| Compound | Symmetry | Case | Theory | DOS near EF (about ±0.2 eV) [states/eV per atom] | Average vF [10⁵ m/s] |
|---|---|---|---|---|---|
| Pd₂V | Immm, No. 71 | ε_[001] = -1.6%, uniaxial | LDA | 0.846 | 3.973 |
| AgPd | P6̄m2, No. 187 | - | HSE06 | 0.355 | 7.740 |